Compound, Space group, Case, Theory, Remark, Result
PdTa2Te6, C2/m, "neutral vacancy on the Ta sublattice (VTa), 27-atom cell, from the pure elements", HSE06, doubtful: it includes the strain energy of another functional's geometry, energy of formation 3.69 eV
AuIn, -, "(001)-oriented film, about 13 Å thick, with Sn for the outermost In", LDA, doubtful, average DOS within approximately ±0.2 eV of the Fermi level 0.417 states/eV per atom
Y3ZnAl2, P4/mmm, "neutral interstitial O (O_i), 24-atom cell", LDA, -, average DOS within approximately ±0.4 eV of the Fermi level 0.545 states/eV per atom
LaNiGe, P63/mmc, "neutral Ni vacancy, 24-atom cell", HSE06, -, average DOS within approximately ±0.4 eV of the Fermi level 0.624 states/eV per atom